DFT results

Task: estimate the r²SCAN ΔSCF result for amorphous Ga-Zn oxide (Ga:Zn = 2:1) (defect-free) (remark: such values missed their lab check; a learned potential made the glass).
Answer: relative chemical shift of the mean O 1s binding energy with respect to Ga 2p, vs. crystalline β-Ga<sub>2</sub>O<sub>3</sub>, averaged over 8 quenched samples -0.09 eV, shift of the mean binding-energy separation E<sub>B</sub>(O 1s) − E<sub>B</sub>(Ga 2p) from its crystalline β-Ga<sub>2</sub>O<sub>3</sub> value, lowest of 8 quenched samples -0.16 eV, change in the mean O 1s − Ga 2p binding-energy difference relative to crystalline β-Ga<sub>2</sub>O<sub>3</sub>, highest of 8 quenched samples -0.06 eV, 1σ of Δ⟨E<sub>B</sub>(O 1s) − E<sub>B</sub>(Ga 2p)⟩ over 8 quenched samples 0.04 eV, average over 8 quenched samples of the change in the mean O 1s less Zn 2p binding-energy difference relative to crystalline ZnO -0.05 eV and Δ(mean ΔBE O 1s − Zn 2p) vs crystalline ZnO, lowest among 8 quenched samples -0.13 eV